Simulation summary

| Compound | Symmetry | expt. | Functional | Remark | Result |
|---|---|---|---|---|---|
| F-43m CdTe(110) on I4/mmm Sr4P2O(001) | - | - | r2SCAN+rVV10 | - | work of separation 0.536 J/m²; shortest distance across 2.61 Å; interface dipole 1.39 eV |
| rock-salt KF(100) on top of orthorhombic K<sub>2</sub>PtS<sub>2</sub>(011) | - | - | r2SCAN+rVV10 with HSE06 band edges | - | valence offset (film less substrate) -4.43 eV; conduction offset (film less substrate) 1.57 eV |
| hexagonal CdS(10-10) on top of rhombohedral RbLuS<sub>2</sub>(0001) | - | - | r2SCAN+rVV10 with HSE06 band edges | - | valence offset (film less substrate) -2.30 eV; conduction offset (film less substrate) -3.35 eV |
| P63/mmc Ti(10-10) on Fm-3m BaS(100) | - | - | r2SCAN+rVV10 | - | shortest distance across 2.44 Å; interface dipole 1.86 eV |
| In<sub>0.75</sub>Ga<sub>0.25</sub>As<sub>0.5625</sub>P<sub>0.4375</sub>/In<sub>0.5</sub>Al<sub>0.5</sub>As<sub>0.3125</sub>P<sub>0.6875</sub>, strained to InP (001) | - | - | HSE06+SOC | - | hole barrier from the first layer into the second 0.275 eV; theoretical first layer's gap 0.894 eV |
| La2MoN3 | Immm | - | r²SCAN | - | theoretical band gap 0.00 eV |
| InGaAs (In content 93.75%)/AlAsSb (Sb content 62.5%), strained to AlAs<sub>0.375</sub>Sb<sub>0.625</sub> (001) | - | - | HSE06+SOC | - | electron barrier from the first layer into the second 1.14 eV; hole barrier from the first layer into the second 0.0136 eV; theoretical first layer's gap 0.334 eV; theoretical second layer's gap 1.49 eV |
| Mo(110)–1L MoTe<sub>2</sub> interface | - | - | r2SCAN+rVV10 | - | unrelaxed work of separation 1.59 J/m²; spacing 2.62 Å; work function of the contact 4.77 eV; change of vacuum level on adding the sheet -0.525 eV |
| cubic ScN(100) on top of hexagonal AlN(10-10) | - | - | r2SCAN+rVV10 with HSE06 band edges | - | valence offset (film less substrate) 1.85 eV; conduction offset (film less substrate) -2.87 eV |
| Mn5Si3-type Y<sub>5</sub>Si<sub>3</sub>(10-10)/cubic BaSnO<sub>3</sub>(100) junction | - | - | r2SCAN+rVV10 | this method failed a lab check: work of separation | work of separation 3.73 J/m² |
| Fm-3m SrCl2(111) on P-3m1 Li2CeP2(0001) | - | - | r2SCAN+rVV10 with HSE06 band edges | - | valence offset (film less substrate) -4.13 eV; conduction offset (film less substrate) 1.08 eV |
| tetragonal Ti<sub>5</sub>Si<sub>4</sub>(001)/cubic BaSe(100) interface | - | - | r2SCAN+rVV10 with HSE06 band edges | this method failed a lab check: a barrier's change between two metals on one substrate | electron barrier 0.465 eV; hole barrier 2.20 eV |
| hexagonal MnAs(10-10)/cubic NaCl(100) junction | - | - | r2SCAN+rVV10 | this method failed a lab check: work of separation | work of separation 0.210 J/m² |
| rutile IrO<sub>2</sub>(100)/cubic ScF<sub>3</sub>(110) interface | - | - | r2SCAN+rVV10 with HSE06 band edges | this method failed a lab check: a barrier's change between two metals on one substrate | electron barrier 3.56 eV; hole barrier 5.23 eV |
| Mg3Al2SnTe8 | P-4 | - | an estimate of the branch point (r2SCAN+rVV10) | - | height of the branch point above the valence-band top 0.85 eV |
| cubic NaCl(110) on top of monoclinic Ag<sub>2</sub>SiS<sub>3</sub>(001) | - | - | r2SCAN+rVV10 with HSE06 band edges | - | valence offset (film less substrate) -1.97 eV; conduction offset (film less substrate) 2.21 eV |
| fcc Pt(111)/rhombohedral MgTiO<sub>3</sub>(0001) interface | - | - | r2SCAN+rVV10 with HSE06 band edges | this method failed a lab check: a barrier's change between two metals on one substrate | electron barrier 2.10 eV; hole barrier 3.16 eV |
| R-3m Ca2PI(10-14) on F-43m GaAs(110) | - | - | r2SCAN+rVV10 with HSE06 band edges | - | valence offset (film less substrate) -0.325 eV; conduction offset (film less substrate) 0.694 eV |
| Amm2 BaTiO3(100) on P42/nmc HfO2(001) | - | - | r2SCAN+rVV10 with HSE06 band edges | - | valence offset (film less substrate) 0.809 eV; conduction offset (film less substrate) -1.98 eV |
| cubic CaSe(100) on top of loellingite FeAs<sub>2</sub>(101) | - | - | r2SCAN+rVV10 with HSE06 band edges | - | valence offset (film less substrate) -0.835 eV; conduction offset (film less substrate) 0.687 eV |
| NaCl-type protactinium nitride | - | - | r²SCAN | - | volume 15.1 Å³/atom |
| In2Se3-tet on GaS | - | - | r2SCAN+rVV10 with HSE06 band edges | this method failed a lab check: barrier for holes | hole barrier from the lower sheet into the upper -1.33 eV |
| rhombohedral Ni<sub>3</sub>Se<sub>2</sub>(01-12)/rhombohedral B<sub>6</sub>P(10-11) junction | - | - | r2SCAN+rVV10 | this method failed a lab check: work of separation | work of separation 2.50 J/m² |
| ferroelectric orthorhombic ZrO<sub>2</sub>(210) on top of hexagonal GaN(11-20) | - | the interface of GaN with ZrO2: valence band offset 1 eV (GaN's edge is the higher, film, ZrO2 by atomic layer deposition, XPS), conduction band offset 1.2 eV (ZrO2's edge is the higher, film, ZrO2 by atomic layer deposition, XPS) | r2SCAN+rVV10 with HSE06 band edges | - | valence offset (film less substrate) -1.47 eV; conduction offset (film less substrate) 0.829 eV |